First-principles data

1. non-crystalline SiOₓ of composition x = 1.5 (Si₄₄O₆₆ cell), reaction Si-O + NH3 → Si-NH2 + H-O of one molecule with one Si-O bond, typical-bond average, N = 3: PBE0-D3(BJ) on r2SCAN+rVV10 geometries (remark: barely checked against measurements; the glass is a bond-switching model; probably about 0.2 eV too low, to judge by coupled cluster on molecules) reaction barrier measured from the free molecule and the empty glass 1.88 eV
2. amorphous-phase GeSe₂, reaction Ge-Se + HF → Ge-F + H-Se of one molecule with one Ge-Se bond, single reaction site picked for a low TS: breaking bond 2.44 Å, first shell of attacked Ge 2 Se, first shell of leaving Se 2 Ge, angle at leaving atom 94°: r2SCAN on r2SCAN+rVV10 geometries (remark: barely checked against measurements; a learned potential made the glass; probably about 0.2 eV too low, to judge by coupled cluster on molecules; the attacked bond doesn't fully break) reaction barrier measured from the free molecule and the empty glass 0.52 eV, barrier to reaction from the molecule's energetically most favourable state beside the bond 0.80 eV
3. single-layer WSe₂, etch step O3(g) → O (on 1 Se) + O2 (near the surface, with no covalent bond to it) (O3 breaking its O-O bond), surface area of 1.51 nm² per cell: HSE06-D3(BJ)//r2SCAN+rVV10 (remark: not checked against measurements; a spin crossing wasn't calculated) apparent activation barrier relative to the separated reactants 0.71 eV
4. amorphous-phase InGaZnO₄, reaction In-O + NH3 → In-NH2 + H-O of one molecule with one In-O bond, one 2.13-Å bond chosen as typical, the In under attack bonded to 5 O, the departing O to 1 Ga, 2 Zn and 1 In at 110°, 114° and 116° to that bond: rev-vdW-DF2 on r2SCAN+rVV10 geometries (remark: barely checked against measurements; a learned potential made the glass; other bonds change too; probably about 0.2 eV too low, to judge by coupled cluster on molecules; the search is unsure in glasses with a metal) reaction barrier measured from the free molecule and the empty glass 2.10 eV
5. hydroxylated α-cristobalite SiO₂(101) with 4.9 single silanols per nm², reaction O-Zr(NEtMe)3* + O3 → O-Zr(NEtMe)2(NMeCHMe-OOOH)* (oxidant's insertion; following O-H* + Zr(NEtMe)4 → O-Zr(NEtMe)3* + HNEtMe; the grafted Zr is bonded to one O and one OH of the surface), A = 1.63 nm² per surface cell: RPBE//r2SCAN+rVV10 (remark: not checked against measurements; a higher saddle may lie on the way; a spin crossing wasn't calculated; one determinant describes ozone poorly) relative energy of the transition state (zero = separated reactants) -0.63 eV, reverse reaction barrier measured from an intermediate 1.12 eV
6. hydrogenated amorphous silicon carbide (SiC:H) with 42% H (modelled as Si40C44H60), reaction Si-C + HBr → Si-Br + H-C of one molecule with one Si-C bond, at one 1.89 Å bond picked for a low product, with the attacked Si bonded to 4 C, and the leaving C to 1 H and 3 Si at angles of 84°, 113° and 116° to the bond: PBE0-D3(BJ) on r2SCAN+rVV10 geometries (remark: barely checked against measurements; the glass is a bond-switching model; probably about 0.2 eV too low, to judge by coupled cluster on molecules) reaction barrier measured from the free molecule and the empty glass 1.50 eV, barrier to reaction from the molecule's energetically most favourable state beside the bond 1.37 eV
7. β-Si₃N₄(0001) (NH₂: 6.0 nm⁻², NH: 6.0 nm⁻²), etch step (*N)2(*NH)SiH + HCl(g) → (*N)2(*NH)SiCl + H2(g) (HCl replacing H), simulation cell of 1.50 nm²: r2SCAN+rVV10 (remark: this method missed its lab check on barriers; a higher saddle may lie on the way) transition state energy E_TS referenced to the free reactants 0.80 eV, reverse barrier height measured from the adsorbed product state 1.90 eV
8. amorphous-phase In₂O₃, reaction In-O + NH3 → In-NH2 + H-O of one molecule with one In-O bond, typical-bond average, N = 3: r2SCAN on r2SCAN+rVV10 geometries (remark: barely checked against measurements; a learned potential made the glass; probably about 0.2 eV too low, to judge by coupled cluster on molecules; the search is unsure in glasses with a metal; at some sites the attacked bond doesn't fully break; at some sites it includes a lasting rearrangement of the glass) reaction barrier measured from the free molecule and the empty glass 2.94 eV
9. otherwise uncovered (10-10) surface of AlN, reaction Mg(C5H5)2(g) + NH2* → NH(MgC5H5)* + C5H6(g) (exchange with a surface group; the two bonds swap partners) at a surface Al atom, H on an adjacent N, 1.23 nm² surface cell: HSE06-D3(BJ)//r2SCAN+rVV10 (remark: not checked against measurements; a higher saddle may lie on the way; a lower path may exist; crowded by its periodic images) relative energy of the transition state (zero = separated reactants) -0.72 eV, activation energy of the reverse reaction starting from the adsorbed products 0.14 eV
10. borosilicate glass with an atomic ratio B:Si = 4:15 (modeled as Si₃₀B₈O₇₂), reaction B-O + HCl → B-Cl + H-O of one molecule with one B-O bond, lowest value found among bonds of this type: rev-vdW-DF2 on r2SCAN+rVV10 geometries (remark: barely checked against measurements; the glass is a bond-switching model; probably about 0.2 eV too low, to judge by coupled cluster on molecules; the attacked bond doesn't fully break) reaction barrier measured from the free molecule and the empty glass 0.45 eV
11. amorphous SiO2 with one OH group to six Si (modelled as Si36O75H6), reaction Si-O + HBr → Si-Br + H-O of one molecule with one Si-O bond, lowest found in a search over such bonds: rev-vdW-DF2 on r2SCAN+rVV10 geometries (remark: barely checked against measurements; the glass is a bond-switching model; probably about 0.2 eV too low, to judge by coupled cluster on molecules; a higher saddle may lie on the way) reaction barrier measured from the free molecule and the empty glass 0.61 eV
12. organosilicate glass (SiCOH) with one methyl group to three Si (modelled as Si30C10O55H30), reaction Si-CH3 + HBr → Si-Br + CH4 of one molecule with one Si-CH3 bond, at one 1.84 Å bond picked for a low transition state, with the attacked Si bonded to 3 O and 1 C, and the leaving C to 3 H and 1 Si at angles of 111°, 111° and 111° to the bond: rev-vdW-DF2 on r2SCAN+rVV10 geometries (remark: barely checked against measurements; the glass is a bond-switching model; probably about 0.2 eV too low, to judge by coupled cluster on molecules) reaction barrier measured from the free molecule and the empty glass 1.30 eV, barrier to reaction from the molecule's energetically most favourable state beside the bond 1.67 eV